Computed values

* ZnGa4P4S [Imm2, No. 44]: r2SCAN meta-GGA static relative permittivity 11.0
* CaCl2 [Pca21]: r2SCAN meta-GGA computed lowest direct bandgap 6.19 eV [experimental value: CaCl2 (Pnnm): band gap 10.5 eV (single crystal, XPS and quantum yield)]
* Sc3Ga5O12 [P21]: an optimally tuned hybrid (PBE-based) tuned percentage of short-range HF exchange 27.1 %, second central moment of the Wannier function used in the tuning procedure 1.04 Å²
* GaRhO3 [P63/mmc], temperature: 300, grain: 20: r2SCAN meta-GGA Γ_4ph/Γ_total of heat-carrying phonons at 300 K (r2SCAN, BTE) 5 %, κ-weighted median phonon MFP (r2SCAN, BTE, 300 K) 105.4 nm
* BiSbTe2S [R3m, No. 160]: optB86b-vdW net spin moment 0.00 μ_B/atom
* ScZn2 [P6/mmm, No. 191]: r2SCAN meta-GGA formation energy from the elements -0.41 eV/atom
* Ba(N3)2 [C2/m, No. 12]: HSE06 hybrid DFT computed lowest direct bandgap 4.74 eV, D_calc 2.90 g/cm3, energy above the lowest-energy combination of other phases 118 meV per atom [experimental value: Ba(N3)2 (P21/m): density 3.22 g/cm³]
* BPS4 [I222, No. 23]: r2SCAN+rVV10 conduction-band density of states effective mass 1.811 m₀, electron effective mass in the lightest direction 0.783 m₀, maximum directional electron effective mass 2.806 m₀, smallest direct gap between the first and second conduction bands near the band edge 1.54 eV, hole density-of-states effective mass 2.937 m₀, smallest principal effective mass of holes 0.932 m₀
* CsNbMoO6 [Imma]: DD-r2SCANH with spin-orbit coupling DD-r2SCANH minimum direct gap minus fundamental gap 0.15 eV
* LiTi2Sb [Fm-3m, No. 225]: a learned potential, which relaxed it where DFT didn't MLIP-relaxed volume 17.03 Å³ per atom, formation energy after relaxation with a machine-learned potential only -0.176 eV/atom, energy above hull after MLIP-only relaxation 343 meV per atom
* Zn2SnSiSb4 [I-4, No. 82], start: r²SCAN: GW (G₀W₀@r2SCAN) computed band gap E_g 0.88 eV
* LiSnP [R3m, No. 160]: r2SCAN meta-GGA ε_elec from r2SCAN 9.33
* Cs3MgIBr4 [I4/mcm]: r2SCAN meta-GGA formation energy from the elements -1.90 eV/atom
* BaSrNb2O6 [Fm-3m, No. 225], wavelength: 633, thickness: 10: PBEsol, from the optical spectrum intraband plasma energy ħω_p 4.82 eV
* IrI3 [Cmcm, No. 63], spin-unpolarized: r2SCAN+rVV10 cell volume per atom 32.1 Å³ per atom
* ZnAl3ZrN5 [R3m], start: r²SCAN: G₀W₀@r2SCAN minimum direct gap from r²SCAN-based G₀W₀ 3.42 eV, G₀W₀/r²SCAN gap difference E_g(direct) − E_g(fundamental) 0.79 eV
* MgZn2-type YRu2: DFT (PBE) D_calc 9.01 g/cm3, energy above the lowest-energy combination of other phases -127 meV per atom, E_coh 6.20 eV/atom, DOS at E_F 1.15 per eV per atom
* BaPoO3 [Pnma]: r2SCAN+rVV10 D_calc 7.80 g/cm3, energy above the lowest-energy combination of other phases -44 meV per atom, E_coh 4.68 eV/atom
* NaZnAs [P4/nmm, No. 129]: r2SCAN meta-GGA formation energy from the elements -0.54 eV/atom
* PbS [C2/m]: an optimally tuned hybrid (PBE-based, with a spin-orbit correction) computed difference between the minimum direct gap and the fundamental gap with the optimally tuned hybrid functional 0.00 eV
* SrHBr [P4/nmm, No. 129]: PBEsol's harmonic phonons zero-point renormalization of the band gap at fixed lattice -217 meV, phonon-induced band gap shift at 300 K excluding thermal expansion -353 meV
* CeRu3Si2 [P6/mmm]: r2SCAN meta-GGA (remark: the magnetic order is undecided) maximum local magnetic moment 0.69 μ_B, magnetisation μ_0M 0.06 T, absolute spin polarisation at the Fermi level 31 %, magnetic energy difference ΔE = E_other − E_FM (lowest-energy other order) 3 meV per magnetic atom
* LaZn11 [I41/amd, No. 141]: r2SCAN meta-GGA maximum zone-center phonon frequency without the nonanalytic correction 226 cm-1, frequency of the lowest-lying optical mode 60 cm-1, in-phase vibration frequency of La and its periodic replicas 109 cm-1
* BaCO3 [R3m]: r2SCAN meta-GGA D_calc 4.38 g/cm3, energy above the lowest-energy combination of other phases 21 meV per atom, E_coh 6.06 eV/atom [experimental value: BaCO3 (Pnma): density 4.3 g/cm³ (288 K)]